Calculated properties

We ran ωB97M-V/SMD//B3LYP-D4 with no outer waters on the exchange equilibrium [Ge(OH)6]^2- + C6H6O <=> [Ge(C6H5O)(OH)5]^2- + H2O in aqueous medium (ligand, in any protonation state: phenolate) (remark: not checked against measurements, and ωB97M-V/SMD's mean absolute error on binding constants is 9.3 log units) and found that its decimal logarithm of the equilibrium constant K at 25 °C is 0.6 and its standard Gibbs free energy change for the reaction at 25 °C is -3.5 kJ mol⁻¹. When the aqueous equilibrium [TeO(OH)2(H2O)2] + C3H4O4 ⇌ [Te(C3H3O4)(OH)3(H2O)] + H2O (ligand, in any protonation state: malonate) is calculated with PBE0-D3(BJ)/SMD//B3LYP-D4 with 12 explicit outer waters (remark: not checked against measurements, and ωB97M-V/SMD's mean absolute error on binding constants is 2.5 log units), the decimal logarithm of the equilibrium constant K at 25 °C is 2.2. When the aqueous equilibrium [MoO(OH)3(H2O)] + C2H5NO2 ⇌ [MoO(C2H4NO2)(OH)2(H2O)] + H2O (ligand, in any protonation state: glycinate) is calculated with ωB97M-V/SMD//B3LYP-D4 with no outer waters (remark: not checked against measurements, and ωB97M-V/SMD's mean absolute error on binding constants is 9.3 log units), the decimal logarithm of the equilibrium constant K at 25 °C is 3.4 and the standard Gibbs free energy change for the reaction at 25 °C is -19.4 kJ mol⁻¹. When the aqueous equilibrium [Ru(OH)4(H2O)2] + C3H4O4 ⇌ [RuO(C3H2O4)(H2O)3] + 2 H2O (ligand, in any protonation state: malonate) is calculated with PBE0-D3(BJ)/SMD//B3LYP-D4 with 12 explicit outer waters (remark: not checked against measurements, and ωB97M-V/SMD's mean absolute error on binding constants is 2.5 log units), the decimal logarithm of the equilibrium constant K at 25 °C is 6.6. When the exchange equilibrium [Ge(OH)6]^2- + C9H7NO <=> [Ge(C9H6NO)(OH)5]^2- + H2O in aqueous medium (ligand, in any protonation state: 8-hydroxyquinolinate) is calculated with ωB97M-V/SMD//B3LYP-D4 with no outer waters (remark: not checked against measurements, and ωB97M-V/SMD's mean absolute error on binding constants is 9.3 log units), the decimal logarithm of the equilibrium constant K at 25 °C is -0.1 and the standard Gibbs free energy change for the reaction at 25 °C is 0.3 kJ mol⁻¹. When the reaction [B(OH)4]⁻(aq) + C6H8O7(aq) ⇌ [B(C6H5O7)(OH)]⁻(aq) + 3 H2O (ligand, in any protonation state: citrate) is calculated with LC-ωPBE-D3(BJ)/SMD//B3LYP-D4 with no outer waters (remark: not checked against measurements, and ωB97M-V/SMD's mean absolute error on binding constants is 9.3 log units), the decimal logarithm of the equilibrium constant K at 25 °C is 17.0. We ran ωB97M-V/SMD//B3LYP-D4 with 12 explicit outer waters on [TiO(H2O)5]²⁺(aq) + C2H4O3(aq) ⇌ [Ti(C2H3O3)(OH)(H2O)4]²⁺(aq) + H2O (ligand, in any protonation state: glycolate) (remark: not checked against measurements, and ωB97M-V/SMD's mean absolute error on binding constants is 2.5 log units) and found that its decimal logarithm of the equilibrium constant K at 25 °C is 1.6 and its standard Gibbs free energy change for the reaction at 25 °C is -9.4 kJ mol⁻¹. When the aqueous equilibrium [WO3(H2SiO4)]²⁻ + H4SiO4 + H2O ⇌ [WO2(H2SiO4)(H3SiO4)(OH)(H2O)]²⁻ (ligand, in any protonation state: silicate) is calculated with ωB97M-V/SMD//B3LYP-D4 with no outer waters (remark: not checked against measurements, and ωB97M-V/SMD's mean absolute error on binding constants is 9.3 log units), the decimal logarithm of the equilibrium constant K at 25 °C is 1.3 and the standard Gibbs free energy change for the reaction at 25 °C is -7.3 kJ mol⁻¹. We ran PBE0-D3(BJ)/SMD//B3LYP-D4 with 12 explicit outer waters on the aqueous equilibrium [ReO3(OH)(H2O)] + C2H2O4 ⇌ [ReO3(C2HO4)(H2O)2] (ligand, in any protonation state: oxalate) (remark: not checked against measurements, and ωB97M-V/SMD's mean absolute error on binding constants is 2.5 log units; a species may have a lower form) and found that its decimal logarithm of the equilibrium constant K at 25 °C is -2.3. When the formation of [Pt(NH3)2(OH)4] and H2O from [Pt(NH3)(OH)4(H2O)] and NH3 in aqueous solution is calculated with r²SCAN-D4/SMD//B3LYP-D4 with 12 explicit outer waters (remark: not checked against measurements, and ωB97M-V/SMD's mean absolute error on binding constants is 2.5 log units), the decimal logarithm of the equilibrium constant K at 25 °C is 8.9. When the formation of [Zr(C7H5O3)(OH)3(H2O)2] and H2O from [Zr(OH)4(H2O)2] and C7H6O3 in aqueous solution (ligand, in any protonation state: salicylate) is calculated with ωB97M-V/C-PCM//B3LYP-D4 with no outer waters (remark: not checked against measurements, and ωB97M-V/SMD's mean absolute error on binding constants is 9.3 log units), the decimal logarithm of the equilibrium constant K at 25 °C is 6.2. We ran PBE0-D3(BJ)/SMD//B3LYP-D4 with 12 explicit outer waters on the formation of [MoO(C6H4O2)(OH)(H2O)2] and H2O from [MoO(OH)3(H2O)] and C6H6O2 in aqueous solution (ligand, in any protonation state: catecholate) (remark: not checked against measurements, and ωB97M-V/SMD's mean absolute error on binding constants is 2.5 log units) and found that its decimal logarithm of the equilibrium constant K at 25 °C is 3.4. When the formation of [TiO(C2H4NO2)2(OH)2]²⁻ and 2 H2O from [TiO(C2H4NO2)(OH)3(H2O)]²⁻ and C2H5NO2 in aqueous solution (ligand, in any protonation state: glycinate) is calculated with LC-ωPBE-D3(BJ)/SMD//B3LYP-D4 with no outer waters (remark: not checked against measurements, and ωB97M-V/SMD's mean absolute error on binding constants is 9.3 log units), the decimal logarithm of the equilibrium constant K at 25 °C is 9.0. When the ligand-exchange equilibrium [Zr(OH)2(H2O)6]²⁺ + C6H5NO2 ⇌ [Zr(C6H4NO2)(OH)(H2O)5]²⁺ + 2 H2O in water (ligand, in any protonation state: picolinate) is calculated with PBE0-D3(BJ)/SMD//B3LYP-D4 with no outer waters (remark: not checked against measurements, and ωB97M-V/SMD's mean absolute error on binding constants is 9.3 log units), the decimal logarithm of the equilibrium constant K at 25 °C is 6.0. When the formation of [Ge(C3H2O4)2(OH)2]²⁻ and 2 H2O from [Ge(C3H2O4)(OH)4]²⁻ and C3H4O4 in aqueous solution (ligand, in any protonation state: malonate) is calculated with ωB97M-V/C-PCM//B3LYP-D4 with no outer waters (remark: not checked against measurements, and ωB97M-V/SMD's mean absolute error on binding constants is 9.3 log units), the decimal logarithm of the equilibrium constant K at 25 °C is 10.3. We ran DLPNO-CCSD(T)/CBS//B3LYP-D4 plus ωB97M-V/SMD solvation with no outer waters on the conversion of [SiO(OH)3]⁻ and C9H7NO into [Si(C9H6NO)(OH)4]⁻ in water (ligand, in any protonation state: 8-hydroxyquinolinate) (remark: not checked against measurements, and ωB97M-V/SMD's mean absolute error on binding constants is 9.3 log units) and found that its decimal logarithm of the equilibrium constant K at 25 °C is -4.2. We ran r²SCAN-D4/SMD//B3LYP-D4 with 12 explicit outer waters on the reaction of [Hf(OH)4(H2O)2] with C5H9NO4 in water to give [Hf(C5H7NO4)(OH)2(H2O)2] and 2 H2O (ligand, in any protonation state: L-glutamate) (remark: not checked against measurements, and ωB97M-V/SMD's mean absolute error on binding constants is 2.5 log units) and found that its decimal logarithm of the equilibrium constant K at 25 °C is 5.2. We ran PBE0-D3(BJ)/SMD//B3LYP-D4 with 12 explicit outer waters on the exchange equilibrium [SiO2(OH)2]^2- + C7H6O3 <=> [SiO(C7H4O3)(OH)2]^2- + H2O in aqueous medium (ligand, in any protonation state: salicylate) (remark: not checked against measurements, and ωB97M-V/SMD's mean absolute error on binding constants is 2.5 log units) and found that its decimal logarithm of the equilibrium constant K at 25 °C is 3.8. We ran ωB97M-V/SMD//B3LYP-D4 with 12 explicit outer waters on the aqueous equilibrium [MoO(OH)3(H2O)] + C3H4O4 ⇌ [MoO(C3H2O4)(OH)(H2O)2] + H2O (ligand, in any protonation state: malonate) (remark: not checked against measurements, and ωB97M-V/SMD's mean absolute error on binding constants is 2.5 log units) and found that its decimal logarithm of the equilibrium constant K at 25 °C is 5.8 and its standard Gibbs free energy change for the reaction at 25 °C is -32.8 kJ mol⁻¹. When the aqueous equilibrium [WO2(OH)2(H2O)2] + C7H6O3 ⇌ [WO(C7H4O3)(OH)2(H2O)] + 2 H2O (ligand, in any protonation state: salicylate) is calculated with ωB97M-V/SMD//B3LYP-D4 with no outer waters (remark: not checked against measurements, and ωB97M-V/SMD's mean absolute error on binding constants is 9.3 log units), the decimal logarithm of the equilibrium constant K at 25 °C is 0.8 and the standard Gibbs free energy change for the reaction at 25 °C is -4.3 kJ mol⁻¹. We ran ωB97M-V/SMD//B3LYP-D4 with 12 explicit outer waters on the aqueous equilibrium [TiO(C2H3O2)(OH)3(H2O)]²⁻ + C2H4O2 ⇌ [TiO(C2H3O2)2(OH)2]²⁻ + 2 H2O (ligand, in any protonation state: acetate) (remark: not checked against measurements, and ωB97M-V/SMD's mean absolute error on binding constants is 2.5 log units) and found that its decimal logarithm of the equilibrium constant K at 25 °C is 4.5 and its standard Gibbs free energy change for the reaction at 25 °C is -25.9 kJ mol⁻¹. We ran PBE0-D3(BJ)/SMD//B3LYP-D4 with no outer waters on the aqueous equilibrium [Hf(OH)4(H2O)2] + C9H7NO ⇌ [Hf(C9H6NO)(OH)3(H2O)] + 2 H2O (ligand, in any protonation state: 8-hydroxyquinolinate) (remark: not checked against measurements, and ωB97M-V/SMD's mean absolute error on binding constants is 9.3 log units) and found that its decimal logarithm of the equilibrium constant K at 25 °C is 7.9. We ran ωB97M-V/SMD//B3LYP-D4 with no outer waters on the formation of [Te(C6H6O7)(OH)2(H2O)] and H2O from [TeO(OH)2(H2O)] and C6H8O7 in aqueous solution (ligand, in any protonation state: citrate) (remark: not checked against measurements, and ωB97M-V/SMD's mean absolute error on binding constants is 9.3 log units) and found that its decimal logarithm of the equilibrium constant K at 25 °C is 4.8 and its standard Gibbs free energy change for the reaction at 25 °C is -27.1 kJ mol⁻¹. When the reaction [As(C2O4)(OH)4]⁻(aq) + C2H2O4(aq) ⇌ [As(C2O4)2(OH)2]⁻(aq) + 2 H2O (ligand, in any protonation state: oxalate) is calculated with r²SCAN-D4/SMD//B3LYP-D4 with 12 explicit outer waters (remark: not checked against measurements, and ωB97M-V/SMD's mean absolute error on binding constants is 2.5 log units), the decimal logarithm of the equilibrium constant K at 25 °C is -1.9.